harmonic transition-state theory on optB88-vdW//rev-vdW-DF2 run on the reaction SiF2I2* → SiF2I* + I* on Si-terminated CoSi2(111) (remark: the same calculation in rev-vdW-DF2 missed its lab check on barriers) finished: base-10 logarithm of the forward reaction rate constant in s⁻¹ at 200 °C = 7.3, base-10 logarithm of the forward reaction rate constant in s⁻¹ at 300 °C = 8.3, base-10 logarithm of the forward reaction rate constant in s⁻¹ at 400 °C = 8.9, lg(k_rev/s⁻¹) at 300 °C, site-normalised, unit coverages = -2.5, log10 γ at 300 °C, γ = reaction probability per gas-surface collision = -4.0